1. Ag₇Cu intermetallic (I4/mmm, #139), neutral copper self-interstitial (Cuᵢ), supercell size: 32 atoms: HSE12 density of states within about 0.4 eV of the Fermi level 0.227 states/eV per atom
2. Sc₂RhPd intermetallic (Immm, #71): r²SCAN density of states within about 0.4 eV of the Fermi level 0.561 states/eV per atom, shear modulus (Hill average) 36.08 GPa, Young's modulus (Hill average) 99.36 GPa, Poisson's ratio (Hill average) 0.377, longitudinal speed of sound in a polycrystal 5.029 km/s, transverse speed of sound in a polycrystal 2.235 km/s
3. Mg4LaZn8 (C2/m), Li substituting for Mg, 1 in 8: HSE density of states within about 0.4 eV of the Fermi level 0.261 states/eV per atom
4. SrAg₂Zn intermetallic (R3m, #160), neutral silver self-interstitial (Agᵢ), supercell size: 32 atoms: r²SCAN density of states within about 0.4 eV of the Fermi level 0.413 states/eV per atom
5. Sc4IrNiCu2 (R-3m), neutral Cu vacancy, 32-atom cell: HSEsol density of states within about 0.4 eV of the Fermi level 0.536 states/eV per atom
6. Hf3Zr2Se6Te4 (P3m1), V substituting for Zr (site 1 of 2), 1 in 6: rVV10 density of states within about 0.4 eV of the Fermi level 0.280 states/eV per atom, spin polarisation near the Fermi level 23.04 %, net spin moment of the cell 1.404 μB, largest spin moment on one atom 1.554 μB
7. 4H-Ag (P63/mmc), Sb substituting for Ag (site 1 of 2), 1 in 36: LDA density of states within about 0.4 eV of the Fermi level 0.288 states/eV per atom
8. gold indium antimonide (Au₅In₈Sb₂) (Cm, #8): vdW-DF3-opt2 density of states within about 0.4 eV of the Fermi level 0.357 states/eV per atom
9. Pd₆AuZn intermetallic (P4/mmm, #123), neutral missing palladium atom (VPd) (next to 2 Au, 8 Pd and 2 Zn), supercell size: 32 atoms: MS-PBEl density of states within about 0.4 eV of the Fermi level 0.911 states/eV per atom
10. Mg4La2PtCu (Amm2): OFR2 density of states within about 0.4 eV of the Fermi level 0.585 states/eV per atom
11. lanthanum osmium germanide (LaOsGe₃) (I4mm, #107), tin substituting for germanium (SnGe) (6-fold site), 3.7% Sn doping: r²SCAN density of states within about 0.4 eV of the Fermi level 0.356 states/eV per atom
12. iron tantalum sulfide (FeTa₂S₆) (C2/m, #12): r²SCAN+rVV10 density of states within about 0.4 eV of the Fermi level 0.185 states/eV per atom, spin polarisation near the Fermi level -22.21 %, largest spin moment on one atom 2.465 μB
13. L12 TiPd₃, lithium substituting for titanium (LiTi), 1 in every 8 substituted: LDA (remark: doubtful: the average over energy may be far from the value at the Fermi level itself, and can even change the other way) density of states within about 0.4 eV of the Fermi level 0.446 states/eV per atom
14. NbSnS3Se (Pm): rev-vdW-DF2 density of states within about 0.4 eV of the Fermi level 0.361 states/eV per atom
15. Sn₅Ge₅Si₂ (Pm, #6), aluminum substituting for germanium (AlGe) (next to 2 Ge and 2 Sn), 1 in every 10 substituted: HSE12s density of states within about 0.4 eV of the Fermi level 0.147 states/eV per atom
16. NbCrNi₁₄ intermetallic (P4/mmm, #123): LDA density of states within about 0.4 eV of the Fermi level 1.573 states/eV per atom, spin polarisation near the Fermi level -12.23 %, largest spin moment on one atom 0.422 μB